Compound, Case, Functional, Remark, Result
bare Cu(111), "reaction HfCl4 → HfCl3* + Cl* at a full inhibitor layer of (dimethylamino)dimethyl(octyl)silane (bound by SiMe2(nOct)(NMe2) → SiC12H28N* + ½ H2; 1.3 per nm²), 1.48 nm² cell", rev-vdW-DF2//r²SCAN+rVV10, "not checked against measurements; the inhibitors move aside, over an unknown barrier; the top may be a constrained point on the way into the layer", "ETS relative to the separated reactants 0.35 eV; inhibitor-induced shift in transition-state energy (inhibited minus uninhibited surface, each at its best site) 0.98 eV"
non-crystalline Si3N4 with 4.3 surface NH2 and 4.3 surface NH per square nanometer, "reaction Ru(dmbd)(CO)3 → RuC9H10O3(NH2)* (in which the surface's Si-N bond parts, with what it took from the surface in brackets; Ru(dmbd)(CO)3 = tricarbonyl(2,3-dimethylbutadiene)ruthenium) at a full inhibitor layer of acetic acid (bound by AcOH + NH2* → C2H3O2* + NH3; 4.3 per nm²), less one molecule per cell,, 1.16 nm² supercell", optB88-vdW//r²SCAN+rVV10, not checked against measurements; an unconfirmed saddle; its edge-sharing tetrahedra may be unusually reactive; one patch of a glass that a learned potential made; the slab has a lower form, "ETS relative to the separated reactants 0.79 eV; transition-state energy relative to the adsorbed state 1.75 eV; inhibitor-induced shift in transition-state energy (inhibited minus uninhibited surface, each at its best site) -0.06 eV"
hydroxylated monoclinic ZrO2(-111) facet bearing 4.5 bridging OH groups per square nanometer, "reaction Ru(tmm)(CO)3 → Ru(tmm)(CO)2* + CO (Ru(tmm)(CO)3 = tricarbonyl(trimethylenemethane)ruthenium) at a full inhibitor layer of acetylacetone (enol) (bound by Hacac + OH* → C5H7O2* + H2O; 3.0 per nm²), 1.33 nm² supercell", r²SCAN+rVV10, "not checked against measurements; from a constrained structure, not a true saddle", "ETS relative to the separated reactants 3.55 eV; transition-state energy relative to the adsorbed state 4.03 eV; inhibitor-induced shift in transition-state energy (inhibited minus uninhibited surface, each at its best site) 2.85 eV"
"model SiOCH: methylated a-SiO2, 2.8 Si-CH3 nm⁻², 1.4 OH nm⁻²", "reaction O-H* + Ru(EtCp)2 → O-Ru(EtCp)* + EtCpH (Ru(EtCp)2 = bis(ethylcyclopentadienyl)ruthenium) at a full inhibitor layer of (diethylamino)trimethylsilane (bound by SiMe3(NEt2) + H* → SiC3H9* + C4H11N; 0.7 per nm²), 1.45 nm² supercell", r²SCAN+rVV10, not checked against measurements; one patch of a glass that a learned potential made; the slab may have a lower form, "ETS relative to the separated reactants 1.80 eV; transition-state energy relative to the adsorbed state 2.56 eV; inhibitor-induced shift in transition-state energy (inhibited minus uninhibited surface, each at its best site) 0.61 eV; reaction energy from the separated reactants to the adsorbed products 0.96 eV; reaction energy to the fully separated products, referenced to the separated reactants 2.38 eV"
porous organosilicate glass (SiCOH) with a CH3:Si ratio of 2:3 (Si27C18O45H54 model), "reaction Si-O + HCl → Si-Cl + H-O of one molecule with one Si-O bond, lowest of all such bonds tested", PBE0-D3(BJ) on r²SCAN+rVV10 geometries, "barely checked against measurements; the glass is a bond-switching model; probably about 0.2 eV too low, to judge by coupled cluster on molecules; a higher saddle may lie on the way", relative TS energy ΔETS (w.r.t. the gas-phase reactant and guest-free glass) 0.85 eV
bare TiN(100) surface, "reaction RuO4 → RuO3* + O* at a full inhibitor layer of isopropanol (bound by iPrOH → C3H7O* + ½ H2; 5.0 per nm²), 1.78 nm² supercell", optB88-vdW//r²SCAN+rVV10, "not checked against measurements; from a constrained structure, not a true saddle; its electronic state is in doubt; other bonds change too", "ETS relative to the separated reactants -3.43 eV; transition-state energy relative to the adsorbed state 0.70 eV; inhibitor-induced shift in transition-state energy (inhibited minus uninhibited surface, each at its best site) 2.63 eV"
amorphous Al2O3 with 7.2 OH/nm², "reaction [C8H17S]* + Mo(CO)6 → [C8H17S]Mo(CO)5* + CO at a full inhibitor layer of 1-octanethiol (bound by OctSH + OH* → C8H17S* + H2O; 4.5 per nm²), less one molecule per cell,, 1.11 nm² supercell", ωB97M-V//r²SCAN+rVV10, not checked against measurements; an unconfirmed saddle; one patch of a glass that a learned potential made; the slab has a lower form, ETS relative to the separated reactants 2.18 eV; transition-state energy relative to the adsorbed state 2.66 eV
Ru(0001) (clean surface), "reaction AlMe2(OiPr) → AlMe(OiPr)* + Me* (AlMe2(OiPr) = isopropoxodimethylaluminium) at a full inhibitor layer of aniline (bound by aniline → C6H6N* + ½ H2; 1.9 per nm²), 1.57 nm² supercell", r²SCAN+rVV10, not checked against measurements, ETS relative to the separated reactants -1.46 eV; transition-state energy relative to the adsorbed state 0.59 eV; reaction energy from the separated reactants to the adsorbed products -1.61 eV
Mo(110) (clean surface), "reaction Hf(NMe2)4 → C8H23HfN4* + H* (by C-H scission; Hf(NMe2)4 = tetrakis(dimethylamido)hafnium) at a full inhibitor layer of acetic acid (bound by AcOH → C2H3O* + O* + ½ H2; 3.9 per nm²), less one molecule per cell,, 1.54 nm² supercell", r²SCAN+rVV10, not checked against measurements; an unconfirmed saddle, "ETS relative to the separated reactants -1.45 eV; transition-state energy relative to the adsorbed state 0.31 eV; inhibitor-induced shift in transition-state energy (inhibited minus uninhibited surface, each at its best site) 1.80 eV"
organosilicate glass (SiCOH) with one methyl group to three Si (modelled as Si30C10O55H30), "reaction Si-CH3 + NH3 → Si-NH2 + CH4 of one molecule with one Si-CH3 bond, at one 1.83 Å bond picked for a low product, with the attacked Si bonded to 3 O and 1 C, and the leaving C to 3 H and 1 Si at angles of 109°, 112° and 113° to the bond", r²SCAN on r²SCAN+rVV10 geometries, "barely checked against measurements; the glass is a bond-switching model; probably about 0.2 eV too low, to judge by coupled cluster on molecules", relative TS energy ΔETS (w.r.t. the gas-phase reactant and guest-free glass) 2.23 eV; ETS − E(lowest state of the molecule beside the bond) 2.03 eV
"OH-terminated wz-CoO(0001), 5.7 bridge-bonded OH per nm², a model for cobalt's native oxide", "reaction O-H* + Hf(NMe2)4 → O-Hf(NMe2)3* + HNMe2 (Hf(NMe2)4 = tetrakis(dimethylamido)hafnium) at a full inhibitor layer of acetylacetone (enol) (bound by Hacac + OH* → C5H7O2* + H2O; 2.8 per nm²), 1.40 nm² supercell", r²SCAN+rVV10, "not checked against measurements; from a constrained structure, not a true saddle; the true top may be higher", ETS relative to the separated reactants 0.80 eV; transition-state energy relative to the adsorbed state 1.56 eV
"a-SiC:H (42 at.% H, Si40C44H60)", "reaction Si-Si + H2 → Si-H + H-Si of one molecule with one Si-Si bond, at one 2.29 Å bond picked for a low transition state, with the attacked Si bonded to 2 C and 2 Si, and the leaving Si to 1 H, 2 C and 1 Si at angles of 94°, 107° and 116° to the bond", r²SCAN+rVV10, "barely checked against measurements; the glass is a bond-switching model; other bonds change too; probably about 0.2 eV too low, to judge by coupled cluster on molecules", relative TS energy ΔETS (w.r.t. the gas-phase reactant and guest-free glass) 1.55 eV; ETS − E(lowest state of the molecule beside the bond) 1.43 eV